With GGA-PBEsol, we obtain for a 2D slab of Sc2Sb2Se2STe3 a mixing energy relative to isostructural Sc2Sb2Se3Te3 and Sc2Sb2S3Te3 sheets of -3.296 meV per atom.